Calculated properties

formula, symmetry, case, method, net spin moment [μ_B/atom]
TiMoS2Te2, P-6m2, -1.5% biaxial strain in the (0001) plane, LDA, 0.0